PBE predicts that Ba3Ti2SnO9 in Amm2 (+2.4% uniaxial strain along [001]) has a lattice constant a of 4.048 Å, a lattice constant b of 17.34 Å, a lattice constant c of 5.907 Å, a density of 6.171 g/cm³, a mean distance to the nearest neighbour of 2.140 Å and a shortest distance from Ti to its first shell of neighbours of 1.883 Å.
PBE+D3(BJ) predicts that InSb3Te6 in R3m has a lattice constant a of 4.275 Å, a lattice constant c of 58.96 Å, a density of 6.649 g/cm³ and a mean distance to the nearest neighbour of 3.009 Å.
HSE06 predicts that ordered Sc0.5Ga0.5N in P4/mmm (-1.6% uniaxial strain along [100]) has a calculated band gap of 0.52 eV.
r2SCAN gives CsMnTiF6 in Imma a largest spin moment on one atom of 4.620 μB.